First-principles data

formula	case	functional	remark	smallest bonded Mo–O distance [Å]	longest Mo–O bond length [Å]	Mo-Cl bond distance [Å]	molybdenum–nitrogen bond distance to the surface [Å]	molybdenum–tantalum bond distance to the surface [Å]	vertical distance above the highest heavy atom of the adsorbate-free surface [Å]
bare cubic TaN(100), distorted	Mo atom (in ClMoO2; bonded to 2 O and Cl, and to N and Ta of the surface) of the adsorbed product of the step MoO2Cl2 → MoO2Cl* + Cl*, coverage 0.65 per nm²	r²SCAN+rVV10	the thin slab distorts; the surface is metastable, as it has a lower form; the program warned about the relaxation's electronic state; the product may have lower forms	1.93	1.95	2.27	2.26	2.50	1.5